DFT results

hybrid DFT (HSE06) gives ZnSiTeO6 in P-31c a calculated smallest direct gap of 4.75 eV, a calculated fundamental gap including spin–orbit effects of 4.57 eV and a calculated minimum vertical band gap in the presence of SOC of 4.75 eV.

DFT (r2SCAN) gives Sc6CoSn2 in P-62m a formation energy from the elements of -0.5 eV atom⁻¹.

DFT (r2SCAN) predicts that La2Co2Si in C2/c has a σ_abs/V for a small spherical nanoparticle in water at λ = 400–700 nm of 13 μm²/μm³ and a σ_abs/V for a small spherical nanoparticle in water at λ = 700–1350 nm of 3.7 μm²/μm³.

r2SCAN+rVV10 gives Cs3PaTe4 in Cmmm a formation energy from the elements of -1.2 eV atom⁻¹.